Calculated properties

InCuCa (space group #189) was studied in r²SCAN, where its mean Ca Bader volume equals 14.5 Å3, its mean Cu Bader volume equals 23.3 Å3 and its mean In Bader volume equals 28.2 Å3.